When the (110) surface of CrZn4 (I4/m) (8.4 Å film) is calculated with HSE06 hybrid DFT, the calculated E_g is 0.0 eV.
When monoclinic ZrMgK2S4 (P2/m) is calculated with r2SCAN meta-GGA, the Debye temperature from elastic constants is 381.5 K.
When monoclinic Ru2SbAsS2 (P21) is calculated with PET-OMAD-S (machine-learned potential), the heat of formation is -0.5 eV atom⁻¹.
When Sr3Pd4Sn7 (P-1) is calculated with r2SCAN meta-GGA, the DOS within ~0.4 eV of E_F is 0.419 states/eV per atom.
We ran HSE06 hybrid DFT on orthorhombic MoW5Ta6(010) surface (Immm) (d_slab = 6.8 Å) (remark: doubtful: it includes the strain energy of another functional's geometry) and found that its surface energy is 3.3 J/m2.
When Ag replacing Au (Ag_Au) in trigonal AuYSi (P31m) (1 in every 9 substituted) is calculated with r2SCAN meta-GGA, the ΔE_sub is 0.6 eV.
We ran rSCAN on wurtzite copper hydride(11-20) surface (d_slab = 4.2 Å) and found that its E_vac − E_CBM is 3.8 eV.
When Lu2TaNbO8 (P2) is calculated with r2SCAN meta-GGA, the ρ is 8.758 g/cm3, the avg. NN distance r_NN is 1.967 Å, the lattice parameter a is 5.065 Å, the unit-cell edge length b is 5.384 Å, the unit-cell parameter c is 5.254 Å and the lattice angle β of the conventional cell is 95.86 °.
We ran MACE-MPA-0 (machine-learned potential) on a neutral Mo antisite on the Nb site (Mo_Nb) in monoclinic NbMoAs3 (C2/m) (supercell size: 30 atoms, reference: pure elements) and found that its ΔE_f is 0.5 eV.
We ran r2SCAN+D3(BJ)-ATM on monoclinic Al3LaO6(001) surface (C2/c) (d_slab = 8.2 Å) and found that its surface energy is 1.9 J/m2.
When O replacing N (O_N) in orthorhombic ZrHf2N (Cmmm) (1 in every 9 substituted) is calculated with DFT (PBEsol), the DOS within ~0.4 eV of E_F is 0.510 states/eV per atom.
We ran AM05 on a neutral In monovacancy (V_In) (site 1 of 3) in rhombohedral In3Sc2N5 (R3m) (simulation box of 30 atoms) and found that its cell spin magnetic moment is 2.999 μB and its maximum local spin moment is 0.580 μB.
We ran DFT (PBEsol) on cubic neptunium monophosphide (Pm-3m) and found that its cell volume per atom is 18 Å³ per atom.
We ran r2SCAN meta-GGA on orthorhombic AlNiO4 (Pmmm) and found that its DOS within ~0.4 eV of E_F is 0.475 states/eV per atom, its DOS spin polarization near E_F is -76.17 % and its maximum local spin moment is 0.352 μB.
When triclinic Sn2HfS2Te3Se (P1) is calculated with DFT (PBEsol), the DOS within ~0.4 eV of E_F is 0.388 states/eV per atom.
When monoclinic GaCuSTe(010) surface (Cc) (d_slab = 8.0 Å) is calculated with HSE06 hybrid DFT, the VBM depth below vacuum is 5.8 eV.